{"compound": "Nb3 Ta2 Zr1", "space_group": "P4/mmm", "method": "AM05", "remark": "doubtful: it includes the strain energy of another functional's geometry", "formation energy per atom [eV atom⁻¹]": 0.05}
{"compound": "(110) Al3 Cu1 Ni4 surface", "space_group": "P4/mmm", "system": "film 10.2 angstroms in thickness", "method": "r²SCAN", "WF [eV]": 4.83}
{"compound": "(100) In4 S3 Se3 surface", "space_group": "C2", "system": "film 4.9 angstroms in thickness", "method": "PET-MAD-S 1.6 (machine-learned potential)", "surface energy γ [J/m^2]": 0.38}
{"compound": "(110) Mg1 O6 Si2 Zn1 surface", "space_group": "C2/c", "system": "film 12.9 angstroms in thickness", "method": "r²SCAN", "surface energy γ [J/m^2]": 1.03}
{"compound": "Co1 Cr1 Pt2", "space_group": "P4/mmm", "method": "PBEsol", "remark": "doubtful", "bulk modulus B [GPa]": 241}
{"compound": "(11-20) Bi1 Ga4 In1 surface", "space_group": "P6/mmm", "system": "film 11.8 angstroms in thickness", "method": "vdW-DF3-opt2", "WF [eV]": 4.31}
{"compound": "SrRhGa", "space_group": "P4/nmm", "system": "(100) surface, 17.4 Å film", "method": "r²SCAN", "mean nearest-neighbour distance [Å]": 2.684, "slab thickness between the outermost nuclei [Å]": 15.64, "shortest interatomic distance [Å]": 2.435}
{"compound": "(010) Ba2 Pd1 Sr1 surface", "space_group": "Immm", "system": "film 12.1 angstroms in thickness", "method": "SG4", "WF [eV]": 2.21}
{"compound": "Na2MgIrO4", "space_group": "P2/m", "system": "N substituting for O (6-fold site), 12.5% N", "method": "r²SCAN", "mean density of states in a window of roughly ±0.4 eV centred on EF [states/eV per atom]": 0.232, "degree of spin polarisation around EF [%]": -22.27, "cell spin magnetic moment [μ_B]": 2.8, "largest atomic spin magnetic moment [μ_B]": 0.705}
{"compound": "In2GaAs3", "space_group": "P21", "system": "neutral As interstitial, 24-atom cell", "method": "AM05", "remark": "doubtful", "cell spin magnetic moment [μ_B]": 0.183, "largest atomic spin magnetic moment [μ_B]": 0.026}
{"compound": "(010) Ga2 In2 S1 Te5 surface", "space_group": "Cm", "system": "film 8.3 angstroms in thickness", "method": "PBEsol", "electron affinity χ [eV]": 4.11}
{"compound": "(101) Bi4 Pd1 Rh1 surface", "space_group": "P4/mmm", "system": "film 7.7 angstroms in thickness", "method": "r²SCAN", "mean density of states in a window of roughly ±0.2 eV centred on EF [states/eV per atom]": 0.515}